| formula | case | method | remark | result |
|---|---|---|---|---|
| Ru(0001) (clean surface) | reaction SiH3(NiPr2) → SiH2(NiPr2)* + H* (SiH3(NiPr2) = (diisopropylamino)silane), cell footprint 1.01 nm² | optB88-vdW//r2SCAN+rVV10 | not checked against measurements; other bonds change too | reaction energy before product desorption, relative to the separated reactants -3.46 eV |
| splitting of Al(CH3)3* into co-products Al(CH3)2* and CH3* on the (321) face of molybdenum | - | optB88-vdW//rev-vdW-DF2 | this method puts whole depositions too far uphill | reaction energy with each species adsorbed separately -0.70 eV |